Calculated properties

According to HSE06, N on B's site in h-BN (P63/mmc) (at the measured lattice, charge +1, spin 1/2, about D3h symmetry, nucleus: B with 3 N at 1.42 to 1.48 Å, 2.5 Å from the atom with the most spin, mean of 6 alike) has a nuclear quadrupole coupling constant of ¹¹B of 3.43 MHz, an asymmetry of the EFG tensor of 0.44, an atomic spin population (Voronoi partitioning) of 0.011 electrons, a s-orbital spin population in the atom's PAW sphere of -0.001 electrons and an atomic p spin population ρ_p (PAW sphere) of 0.002 electrons.